formula; space group; method; result
cubic vanadium cobalt germanide V6CoGe; Pm-3, no. 200; r²SCAN; "3d-projected electron count per V site in the occupied bands 4.0; occupied V 3d band center relative to the Fermi level -1.79 eV; 3d-projected electron count per Co site in the occupied bands 7.7; occupied Co 3d band center relative to the Fermi level -2.48 eV; 4s-projected electron count per Ge site in the occupied bands 1.3; occupied Ge 4s band center relative to the Fermi level -9.97 eV"
trigonal thallium calcium lanthanum bromide TlCaLaBr6; P-31c, no. 163; HSE06; "theoretical minimum direct band gap 4.75 eV; theoretical band gap with SOC 4.35 eV; theoretical smallest same-k valence-to-conduction gap with SOC 4.38 eV"
monoclinic cesium cadmium oxide Cs2Cd2O3; P2_1/c, no. 14; r²SCAN; atomic volume 20.7 Å3/atom
rhombohedral Ta4Nb3 intermetallic; R-3m, no. 166; r²SCAN; "Ta 5d partial density of states at the Fermi level per eV per Ta atom 1.08; Nb 4d partial density of states at the Fermi level per eV per Nb atom 1.02"
Ca2AuBi; P4/mmm; r2SCAN+rVV10; "real part of the dielectric constant at a wavelength of 633 nm -8.2; ε2 at 633 nm 16"
orthorhombic magnesium platinum zinc silicide Mg2Pt2ZnSi; Ibam, no. 72; r²SCAN; "abs(CQ) for Zn 2.27 MHz; highest nuclear quadrupole resonance frequency of zinc 0.636 MHz; zz component of the Si electric-field-gradient tensor in its principal axis system -2.49 ×10²¹ V/m²; EFG asymmetry (Si) 0.63"
trigonal zinc cobalt fluoride ZnCoF6; P-31c, no. 163; r2SCAN+U; "shortest Co–F bond length 1.79 angstrom; shortest Zn–F bond length 2.02 angstrom"
trigonal KCdAsCl6; P312, no. 149; r2SCAN+rVV10; effective mass of electrons 1.50 m_e
monoclinic K2PuO4(O2); C2/m, no. 12; r²SCAN; effective mass of electrons 34.00 m_e
MgRuAl4; Pmma; r²SCAN; "ħω_p 3.84 eV; Fermi velocity vF (rms) 5.98 ×10⁵ m/s; λ × ρ0 21.9 ×10⁻¹⁶ Ω m²; min. plasma freq. 3.66 eV; maximum plasma energy ħω_p 4.09 eV; ρλ along the most favorable axis 19.8 ×10⁻¹⁶ Ω m²"
rhombohedral BaCa6O(AsO4)4; R-3m, no. 166; r²SCAN; "5p-projected electron count per Ba site in the occupied bands 5.9; barycentre of the filled part of the Ba 5p band referenced to the valence band edge Ev -11.41 eV; 4s-projected electron count per As site in the occupied bands 0.5; barycentre of the filled part of the As 4s band referenced to the valence band edge Ev -8.94 eV; 4p-projected electron count per As site in the occupied bands 1.2; barycentre of the filled part of the As 4p band referenced to the valence band edge Ev -5.54 eV"
tetragonal Ca2Pd5Cu2Ag intermetallic; P4/mbm, no. 127; r²SCAN; "unscreened Drude plasma energy 3.45 eV; smallest eigenvalue of the unscreened plasma frequency tensor 2.85 eV; position of the lowest plasmon resonance 7.68 eV; −ε1/ε2 at 633 nm 0.15; solar absorptivity of the opaque material 43 %; light transmittance τv of a 10 nm layer 26 %"
HfPdAs2; P4/nmm; r²SCAN; "Bader volume averaged over Hf sites 13.7 Å³; Bader volume averaged over Pd sites 16.0 Å³; Bader volume averaged over As sites 19.8 Å³"
monoclinic Sc3Mg3In2 intermetallic; Pm, no. 6; r²SCAN; "real part of the dielectric constant at a wavelength of 633 nm -3.1; ε2 at 633 nm 22"
KLaSiS4; P21/m; r2SCAN+rVV10; effective mass of electrons 1.50 m_e
tetragonal rubidium copper protactinium sulfide RbCuPa2S5; I4/mcm, no. 140; r²SCAN; atomic volume 22.3 Å3/atom